Calculated properties

According to SevenNet-l3i5 (machine-learned potential), a Co substitutional on Cr in HfNbCr<sub>4</sub> (F-43m) (1/16 substitution) has an energy of substitution of -0.15 eV. At the MACE-MPA-0 (machine-learned potential) level, Sb substituting for P in Mg3Pb3P2TeO14 (P321) (1 in 4) shows an energy of substitution of 5.03 eV. According to r2SCAN, a Cu substitutional on Ti in Ti<sub>2</sub>C (I4<sub>1</sub>/amd) (1/16 substitution) (remark: doubtful: it includes the strain energy of another functional's geometry) has an energy of substitution of 2.88 eV. At the PBEsol level, a Cu substitutional on Sn in columbite-type SnO<sub>2</sub> (1/16 substitution) shows an energy of substitution of 6.05 eV. According to TPSS, an As substitutional on Si (site 8 of 10) in SnSi<sub>5</sub> (P1) (1/30 substitution) (remark: doubtful: it includes the strain energy of another functional's geometry) has an energy of substitution of 0.55 eV. At the r2SCAN+rVV10 level, a Cu substitutional on Pd (next to 8 Pd and 4 Ta) in TaPd<sub>6</sub>Te (P4/mmm) (1/24 substitution) (remark: doubtful: it includes the strain energy of another functional's geometry) shows an energy of substitution of 0.41 eV. At the PBEsol level, a Nb substitutional on Mo (site 2 of 2) in TiMoC (R3m) (1/8 substitution) shows an energy of substitution of -0.21 eV. According to HSE06, an Ag substitutional on Cu in Ir<sub>4</sub>Cu (I4/m) (1/8 substitution) (remark: doubtful: it includes the strain energy of another functional's geometry) has an energy of substitution of 1.35 eV. According to r2SCAN+rVV10, an In substitutional on Sn (9-fold site) in Sr<sub>3</sub>Ga<sub>2</sub>Sn<sub>3</sub> (P2<sub>1</sub>/m) (1/12 substitution) has an energy of substitution of 0.32 eV. At the MACE-MPA-0 (machine-learned potential) level, an Ir substitutional on As (3-fold site) in As<sub>2</sub>Se<sub>3</sub> (C2/m) (1/12 substitution) (remark: doubtful: it includes the strain energy of another functional's geometry) shows an energy of substitution of 0.28 eV. According to rVV10, C substituting for N (next to 6 Sc) in ZrSc3N4 (Pm-3m) (1 in 16) (remark: doubtful: it includes the strain energy of another functional's geometry) has an energy of substitution of 2.88 eV. At the PET-MAD-S 1.6 (machine-learned potential) level, an Al substitutional on Ga in La<sub>3</sub>Ni<sub>4</sub>Ga<sub>2</sub> (C2/m) (1/6 substitution) shows an energy of substitution of 0.18 eV. According to PBEsol, a Ge substitutional on As in BaTaRuAs<sub>2</sub> (I-4m2) (1/10 substitution) has an energy of substitution of 0.64 eV. According to PBEsol, a Zn substitutional on Ga in In<sub>3</sub>Ga<sub>2</sub>AlAs<sub>6</sub> (Pmm2) (1/4 substitution) (remark: doubtful) has an energy of substitution of 0.65 eV. At the PBEsol level, a Si substitutional on Ga (site 1 of 2) in InGa<sub>2</sub>Al<sub>2</sub>Sb<sub>5</sub> (Cm) (1/6 substitution) (remark: doubtful) shows an energy of substitution of 1.05 eV. At the rev-vdW-DF2 level, Pb at the Sn position in HfSnTe4 (P3m1) (1 out of 4) shows an energy of substitution of 0.57 eV. According to optB86b-vdW, an As substitutional on Si in delta-FeAl<sub>3</sub>Si<sub>2</sub> (Pbcn) (1/8 substitution) (remark: doubtful: it includes the strain energy of another functional's geometry) has an energy of substitution of 0.01 eV. At the r2SCAN+D3(BJ) level, a Sn substitutional on Si in Ge<sub>9</sub>Si (I-4) (1/4 substitution) (remark: doubtful: it includes the strain energy of another functional's geometry) shows an energy of substitution of 0.25 eV. At the PBEsol level, a S substitutional on N in Ga<sub>4</sub>NP<sub>2</sub>As (Pm) (1/4 substitution) shows an energy of substitution of -0.98 eV. According to PBEsol, Si substituting for As in Ni7GaAs2 (I4/mmm) (1 in 10) has an energy of substitution of -0.57 eV. According to PBEsol, a Cd substitutional on Ag in Ag<sub>2</sub>ZnIn (I4/mmm) (1/16 substitution) has an energy of substitution of 0.33 eV. At the r2SCAN level, a vanadium substitutional on Zr (site 2 of 2) in Lu<sub>4</sub>Zr<sub>3</sub>O<sub>12</sub> (P-1) (1/6 substitution) shows an energy of substitution of 3.93 eV. According to HSE06, a Cl substitutional on O (site 1 of 3) in Ca<sub>2</sub>Co<sub>3</sub>O<sub>8</sub> (C2/m) (1/16 substitution) (remark: doubtful: the cells may be in different spin or electronic states, so their differences needn't come from the stated change) has an energy of substitution of 0.69 eV. At the r2SCAN+rVV10+SOC level, Ga substituting for Hg in Ag2HgSiS4 (Pmn21) (1 in 4) (remark: doubtful: it includes the strain energy of another functional's geometry) shows an energy of substitution of -0.22 eV. At the PBEsol level, an O substitutional on C in Ti<sub>3</sub>TaC (C2/m) (1/6 substitution) shows an energy of substitution of -3.96 eV. According to r2SCAN, a Hf substitutional on Ta in TaVRh<sub>6</sub> (P4/mmm) (1/4 substitution) (remark: doubtful) has an energy of substitution of -0.63 eV. According to HSE06, a W substitutional on Zr in Zr<sub>2</sub>Ir<sub>6</sub>B (P4/mmm) (1/8 substitution) has an energy of substitution of 3.36 eV. According to WC, a Ge substitutional on Sb in double perovskite Ba<sub>2</sub>ScSbO<sub>6</sub> (1/4 substitution) (remark: doubtful: it includes the strain energy of another functional's geometry) has an energy of substitution of 0.89 eV. According to r2SCAN, a Ni substitutional on Pt in LiLaPtSn (F-43m) (1/8 substitution) has an energy of substitution of 1.47 eV. At the LDA level, a Se substitutional on Sb (next to 3 Al and 1 Ga) in Ga<sub>5</sub>Al<sub>3</sub>Sb<sub>8</sub> (Cmm2) (1/16 substitution) (remark: doubtful: it includes the strain energy of another functional's geometry) shows an energy of substitution of -0.21 eV. At the PBEsol level, a Zn substitutional on Si in YCuSi (P6<sub>3</sub>/mmc) (1/8 substitution) shows an energy of substitution of 1.43 eV. According to vdW-DF-cx, a Mo substitutional on Cr in La<sub>2</sub>Cr<sub>2</sub>C<sub>3</sub> (C2/m) (1/8 substitution) (remark: doubtful: it includes the strain energy of another functional's geometry) has an energy of substitution of 0.12 eV.